C8H16N2O8S2 (P-1), at 2 GPa / rVV10 / lowest optical-branch frequency at the BZ center (negative for an imaginary mode) 41.36 cm-1
Sc4PtCo2Ga (R-3m) / r2SCAN+rVV10 / V/N 16.9 Å3/atom
TaW5 (C2/m) / DFT (PBEsol) / V/N 15.9 Å3/atom
Cr2PdB2 (Immm) / MACE-MPA-0 (machine-learned potential) (remark: not the ground state; doubtful: the cell is unstable against strain in DFT) / polycrystalline shear modulus in the Voigt-Reuss-Hill approximation 81.40 GPa / modulus of elasticity (Hill average) 217.7 GPa / ν_VRH 0.337 / polycrystalline longitudinal sound velocity 6.554 km/s / S-wave velocity of the polycrystalline material 3.248 km/s / Debye temperature (elastic) 504.0 K
SnZr2Se3Te3 (P3m1) / HSE06 hybrid DFT / calculated energy gap 0.00 eV
LaMnNP (P4/nmm), +1.5% biaxial strain in the (001) plane / PBEsol+DMFT / calculated energy gap 0.00 eV
ZrAuSb (Pnma) / HSE06 hybrid DFT / V/N 21.2 Å3/atom
GeSn2S4Se2 (C2/m), on the lattice of HfSn2S4Se2 / HSE06+D3 / mean distance to the closest neighbouring atom 2.529 Å / average nearest-neighbor distance at the 6-coordinate Ge site 2.528 Å